Calculated properties

Within r²SCAN molecular dynamics, one impact of a neutral 15 eV Ar atom on Si3N4 (amorphous, rearranged, with NH2 and NH) (incident along the normal, aimed at a point 0.1 Å from the middle of the widest gap between the top atoms, on a line that passes 1.87 Å from H 2.1 Å below the top and 0.54 Å from N 3.1 Å below the top, slab at 0 K, at the moment of the greatest force on the projectile) (remark: the total energy wasn't well conserved; one trajectory, not a mean; a learned potential made the glass) is found to have a kinetic energy of the projectile of 6.56 eV. Within r²SCAN molecular dynamics, one impact of a neutral 25 eV F atom on bare W(110) (incident along the normal, aimed at a point 0.1 Å from the highest W atom, on a line that passes 0.10 Å from W at the top and 1.48 Å from W 2.1 Å below the top, slab at 0 K, depths below the host's highest atom, negative above it) (remark: the pseudopotentials make the closest collision's repulsion too high; one trajectory, not a mean) is found to have a projectile kinetic energy Ek at time 0.5 fs of 26.87 eV, a projectile kinetic energy Ek at time 4.3 fs of 28.30 eV, a projectile kinetic energy Ek at time 8 fs of 29.33 eV, a projectile kinetic energy Ek at time 12.7 fs of 2.33 eV, a projectile kinetic energy Ek at time 13.4 fs of 0.16 eV and a projectile kinetic energy Ek at time 18.9 fs of 21.23 eV. Within r²SCAN molecular dynamics, one impact of a neutral 25 eV Ar atom on single-layer MoS2 (incident along the normal, aimed at a point 0.1 Å from the highest Mo atom, on a line that passes 1.77 Å from S at the top and 1.80 Å from S at the top, slab at 0 K, depths below the host's highest atom, negative above it) (remark: one trajectory, not a mean) is found to have a projectile kinetic energy Ek at time 1.2 fs of 25.02 eV, a projectile kinetic energy Ek at time 7.1 fs of 24.85 eV, a projectile kinetic energy Ek at time 13.1 fs of 23.66 eV, a projectile kinetic energy Ek at time 19.4 fs of 19.03 eV, a projectile kinetic energy Ek at time 27 fs of 9.57 eV and a projectile kinetic energy Ek at time 38.4 fs of 0.59 eV. Within r²SCAN molecular dynamics, one impact of a neutral 25 eV Ar atom on Mo(110), with half a layer of O in threefold hollows (2×1) (incident along the normal, aimed at a point 0.1 Å from the highest Mo atom, on a line that passes 1.77 Å from O 1.1 Å above the top and 1.78 Å from O 1.1 Å above the top, slab at 0 K, depths below the host's highest atom, negative above it) (remark: one trajectory, not a mean) is found to have a projectile kinetic energy Ek at time 1.2 fs of 25.03 eV, a projectile kinetic energy Ek at time 7.1 fs of 24.92 eV, a projectile kinetic energy Ek at time 13 fs of 24.29 eV, a projectile kinetic energy Ek at time 19.1 fs of 21.53 eV, a projectile kinetic energy Ek at time 27.8 fs of 5.10 eV and a projectile kinetic energy Ek at time 29.3 fs of 2.65 eV.